Simulation summary

When ordered In0.5Ga0.5N (space group No. 160) is calculated with DFT (PBEsol) (remark: without LO-TO splitting), the maximum zone-center phonon frequency (no LO-TO splitting) is 647 cm-1.